Computed values

Compound & Symmetry & Case & Theory & Remark & Result \\
\hline
initially bare Ir(111), after adsorbing 23.6 F per nm² & - & 0.76 nm² cell & r2SCAN+rVV10 & a rebuilt layer, which a real surface needn't reach & Q_Bader (mean, before modification) of surface Ir that ends up bonded to 1 added F -0.07 e; Q_Bader (mean, after modification) of surface Ir bonded to 1 added F 0.41 e; dbb(Ir–Ir), mean over intact back bonds, before modification, surface Ir bonded to 1 added F 2.697 angstrom; average backbond length to Ir after the modification for surface Ir bound to 1 of the added F (intact backbonds only) 2.688 angstrom \\
amorphous In-Ga-Zn oxide (In:Ga:Zn = 4:2:3) & - & O atom (neighbours Ga at 1.82 Å (which has 4 O), Zn at 2.04 Å (3 O), In at 2.10 Å (5 O); 2.38 Å from the defect) at an O vacancy (charge +2; the missing O was bonded to 2 In, 1 Ga and 1 Zn; nearest metals Zn at 1.8 Å, Ga at 2.5 Å, In at 2.6 Å, In at 2.7 Å and Zn at 3.5 Å), 1 eV broadening, energy scale calibrated to ZnO's measured peak & r2SCAN with a full core hole & such values missed their lab check; a learned potential made the glass; the structure isn't a minimum in HSE06 & onset energy of the oxygen K-edge NEXAFS spectrum at the 0.25 Mb level 531.80 eV; center of gravity of the O K-edge absorption from 528 to 548 eV 538.32 eV; 1st peak energy in O K-XANES (of 3 peaks) 533.4 eV; O K-edge XAS peak position (peak 2 of 3) 537.5 eV; E_peak (O K-edge absorption, peak 3 of 3) 540.8 eV \\
Ga2O3 in the amorphous phase & - & Ga atom (neighbours O at 1.83, 1.85, 1.85 and 1.90 Å; nearest metal Ga at 2.80 Å), defect-free, quenched sample 1 & r2SCAN ΔSCF & not checked against measurements; a learned potential made the glass & Ga 2p core-level binding energy shift relative to the Ga average in the defect-free film 0.18 eV \\
indium gallium zinc oxide (InGaZnO4) & P2/m, #10 & W(In)–Vac(In) pair, Ga and Zn ordered in rows, charge +2, spin 1, on the In site with 6 O at a mean 2.19 Å and the In site with 6 O at a mean 2.19 Å, about C2 symmetry, nucleus: W with 6 O at 1.80 to 2.07 Å, part of the defect, 5.2 Å from the atom with the most spin & HSE06 & transition-metal guests' couplings missed their lab check; the PAW potential made test molecules' isotropic parts too large; the isotropic part lacks core polarization; in a test radical the isotropic part was over 25% off the all-electron value & isotropic hyperfine parameter a for ¹⁸³W 0.00 MHz \\
gas-phase dissociative electron attachment e⁻ + TaCl3(OEt) → TaCl3 + OEt⁻ & - & - & PBE0-D3(BJ)//ωB97X-D3(BJ) & not checked against measurements; a ground state's spin is unsure & thermodynamic threshold (T = 0 K) 2.99 eV \\
alpha-quartz SiO2 & P3221 & interstitial Li, net spin 1 μB at charge 0 and 0 μB at charge -1 & HISS & one charge is never the lowest (negative U); such values missed their lab check & vertical absorption energy for exciting an electron from the defect at charge -1 to the conduction band 4.37 eV; vertical emission energy for radiative hole capture at charge state -1 4.61 eV \\
an adlayer of atomic H on Si-terminated Mo3Si(110) & - & 1.35 nm² cell & r2SCAN+rVV10//rev-vdW-DF2 & not checked against measurements; the surface itself rearranges; at best metastable in rev-vdW-DF2 & adsorbate formation energy averaged over the layer, 23.6 nm⁻², with the chemical potential set by H2(g) -0.09 eV \\
monoclinic hafnium dioxide & - & N(O)–Vac(O) pair, charge +3, at a 3-fold site of O, C1 symmetry & RPBE at r2SCAN's lattice & - & nitrogen–oxygen bond distance in the defect center 1.527 angstrom \\
tantalum monocarbide (TaC) & Fm-3m, #225 & H(i) center, under 1 bar of H2, if no compound forms & r²SCAN & not checked against measurements & log10 of the hydrogen solubility (atoms per host atom) at 100 °C -33.5; log10 of the hydrogen solubility (atoms per host atom) at 400 °C -19.9; log10 of the hydrogen solubility (atoms per host atom) at 800 °C -13.7 \\
Zn2SiO4 glass & - & reaction Zn-O + H2O → Zn-OH + H-O of one molecule with one Zn-O bond, at one 1.9 Å bond picked as typical, with the attacked Zn bonded to 4 O, and the leaving O to 1 Si and 2 Zn at angles of 113° and 119° to the bond, in the product & r2SCAN+rVV10 & a learned potential made the glass; other bonds change too; the attacked bond doesn't fully break & net Bader charge of the zinc atom under attack 1.34 e; leaving O Bader charge -1.48 e; net atomic charge of the molecule's O from Bader analysis -1.25 e; QTAIM charge of the transferred H atom 0.66 e \\
single Au atom adsorbed on Cu(111) & - & - & r2SCAN+rVV10 & this method missed its lab check on barriers & ΔE_hop, easy direction 0.063 eV \\
amorphous In-Ga-Zn oxide (In:Ga:Zn = 3:1:2) & - & O atom (bonded to 2 In, 1 Ga and 1 Zn at 1.86 to 2.24 Å), defect-free, quenched sample 1 & LAK on r2SCAN geometries & such values missed their lab check; a learned potential made the glass & ¹⁷O quadrupolar coupling constant C_Q 1.40 MHz \\
amorphous Al2O3 with 7.2 OH/nm² & - & reaction [C5H7O2]* + Mo(C6H6)2 → [C5H7O2]Mo(C6H6)* + C6H6 at a full inhibitor layer of acetylacetone (enol) (bound by Hacac + OH* → C5H7O2* + H2O; 3.6 per nm²), less one molecule per cell,, 1.11 nm² cell, gas at 10 Pa & transition-state theory on rev-vdW-DF2//r2SCAN+rVV10 & not checked against measurements; a lower path may exist; a structure isn't fully relaxed; an unconfirmed saddle; one patch of a glass that a learned potential made; the slab has a lower form; with estimated vibrations & log₁₀ of the net reaction rate per surface site (s⁻¹) at 150 °C, side reactions ignored -21.6; log₁₀ of the net reaction rate per surface site (s⁻¹) at 250 °C, side reactions ignored -17.3; log₁₀ of the net reaction rate per surface site (s⁻¹) at 350 °C, side reactions ignored -14.4 \\
Ge(001)–SiO2 interface & - & O atom (bonded to 1 Si at 1.60 Å and 1 Ge at 1.76 Å with an angle of 149°; 0.4 Å into the amorphous SiO2 from the interface) in a stack & r2SCAN ΔSCF on HSE06 geometries & atoms' shifts narrowly missed their lab check; one small model of the interface & ΔBE(O 1s) vs. the amorphous SiO2 interior mean -1.18 eV \\
surface dissociation step HN(CH3)2* + * → N(CH3)2* + H* on Co/Si-terminated CoSi(100) & - & - & optB88-vdW//rev-vdW-DF2 & not checked against measurements & ΔrE for separately adsorbed species 0.13 eV \\
Se + Hg system (two neutral atoms in free space) & - & lowest electronic state found, head-on collision, by centre-of-mass energy & scalar-relativistic ωB97M-V & not checked against measurements & minimum internuclear distance at a collision energy of 1000 eV 0.697 angstrom; minimum internuclear distance at a collision energy of 3000 eV 0.511 angstrom \\
wurtzite AlN with Ca on 16.7% of the cation sites and Hf on 16.7% of the cation sites & - & (0001) film at +2% biaxial strain, one quasi-random Al32Ca8Hf8N48 cell & LDA & not checked against measurements & cell length a 3.343 angstrom; unit-cell dimension along the c axis 4.959 angstrom \\
gaseous Ge(dmamp)2 & - & name: bis(1-dimethylamino-2-methyl-2-propoxo)germanium & ωB97M-V//ωB97X-D3(BJ) & the ion is at best metastable & germanium 4p content of the orbital containing the added electron in the rearranged negative ion 86 %; oxygen 2p content of the orbital containing the added electron in the rearranged negative ion 8 %; √⟨r²⟩ for the orbital holding the added electron in the rearranged anion 2.1 angstrom \\
wurtzite ZnO with Be on 8.33% of the cation sites & - & (0001) film at 0% biaxial strain, one quasi-random Zn44Be4O48 cell, single domain & r2SCAN+rVV10 & not checked against measurements & e33 1.28 C/m2; e31 -0.65 C/m2; e15 -0.51 C/m2; clamped-film piezoelectric coefficient e31,f -1.30 C/m2 \\
the gas-phase dissociation MoCl(OH)⁺ → MoCl⁺ + OH & - & - & ωB97M-V//ωB97X-D3(BJ) & not checked against measurements & 0 K dissociation energy 4.13 eV \\
CHCHCH on Al/Ni-terminated NiAl(110) & - & - & optB88-vdW//rev-vdW-DF2 & the same calculation in rev-vdW-DF2 missed its lab check & E_f (vs. CH4(g), H2(g)) 3.71 eV \\
bare Mo(110) & - & surface Mo atom (bonded to 10 Mo, and to O and C of the adsorbate; 0.1 Å above the adsorbate-free surface's top heavy atom) beside the adsorbed product of the step OMe* → O* + CH3* (earlier: OMe is adsorbed alone), coverage 0.89 per nm² & RPBE ΔSCF on r2SCAN+rVV10 geometries & the product may have lower forms & Mo 3d5/2 BE (vs. EF, one-point calibration to experiment) 227.89 eV; Mo 3d5/2 core-level shift with respect to the substrate line 0.00 eV \\
molybdenite (molybdenum(IV) sulfide) & P6_3/mmc, #194 & Cr(Mo) center, in the growth that favours it most, with chemical potentials relative to the elements of -2.66 eV for Cr and -2.97 eV for Mo & r2SCAN+rVV10 with HSE06 band edges & the defect may not keep this charge in a larger cell; not checked against measurements & energy of formation for net charge -2 with the electron chemical potential at the VBM 3.76 eV \\
W at the coincidence interface of Rh(111) with β-Si3N4(0001) & - & most stable site, one solute atom per 1.56 nm², matched at 25:3 surface cells, rotated by 30°, Si3N4 strained by 2% and 2% & r²SCAN & an idealized interface, with no sites tried inside the Si3N4 & nearest Rh neighbour distance from the W solute 2.64 angstrom; net Bader charge of the W solute 1.22 e; m_Hirshfeld of the W solute 0.00 μ_B; V_Voronoi of the W solute 13.5 Å³ \\